With PBEsol, we obtain for Rb3NaBr4 (#221) (remark: doubtful: the cell and its end members may not have kept one structure) an energy of mixing ΔE_mix (reference states: NaBr and RbBr, both in space group Fm-3m) of 47.33 meV per atom.